Calculated properties

formula & symmetry & functional & result \\
\hline
DyRu4B4 & #142 & r2SCAN meta-GGA & ⟨V$_{Bader}$⟩(Dy) 14.1 Å^3; ⟨V$_{Bader}$⟩(Ru) 14.6 Å^3; ⟨V$_{Bader}$⟩(B) 7.8 Å^3 \\
Cs4InCl5 & I4 & r²SCAN+rVV10 & ⟨V$_{Bader}$⟩(Cs) 39.5 Å^3; ⟨V$_{Bader}$⟩(In) 35.0 Å^3; ⟨V$_{Bader}$⟩(Cl) 37.2 Å^3 \\